Calculations on the recoil ejection of SiHF from the surface of Si0.5Ge0.5(100)-(2×1), with one H on each dimer atom, then modified (added HF: 3.3 per nm²) (kick along the outward normal to the group SiHF as a whole, which has 2 Si-Ge bonds to the surface and whose Si lies 3.13 Å below the highest atom, 1.22 nm² cell at 0 K) with r2SCAN molecular dynamics (remark: not checked against measurements) yield an outward kinetic energy left to the SiHF once it has escaped (estimated after a recoil of 5.479 eV) of 0.10 eV and an outward kinetic energy left to the SiHF once it has escaped (estimated after a recoil of 6.114 eV) of 1.06 eV.